splitting of surface-bound Si2H6 into 2 surface-bound SiH3 fragments on molybdenum(110) with a pre-existing chlorine coverage of 5.3 atoms per nm², 1.12 nm² cell; rev-vdW-DF2 (remark: this method missed its lab check on clean surfaces' barriers; an adsorbate has partly split; it may split as it lands; the layer rearranges into a higher form than its reference, and a lower one may exist); forward barrier E_a,fwd, referenced to the adsorbed reactant: 0.46 eV
the reaction AlH2(N(CH3)2)* → AlH(N(CH3)2)* + H* on Al/Co-terminated CoAl(110); optB88-vdW//rev-vdW-DF2 (remark: the same calculation in rev-vdW-DF2 missed its lab check); forward barrier E_a,fwd, referenced to the adsorbed reactant: 0.02 eV; transition-state level on the energy profile, with the gas-phase reactant as zero: -3.36 eV
the reaction SiH3CH2CHCH2* → SiH2CH2CHCH2* + H* on Ni/Si-terminated NiSi(111); r²SCAN+rVV10//rev-vdW-DF2 (remark: the same calculation in rev-vdW-DF2 missed its lab check); forward barrier E_a,fwd, referenced to the adsorbed reactant: 0.11 eV; transition-state level on the energy profile, with the gas-phase reactant as zero: -1.85 eV
CH3C(C)C(C)CHCHCC* → CH2C(C)C(C)CHCHCC* + H* on Ru(0001); r²SCAN+rVV10//rev-vdW-DF2 (remark: the same calculation in rev-vdW-DF2 missed its lab check); forward barrier E_a,fwd, referenced to the adsorbed reactant: 0.75 eV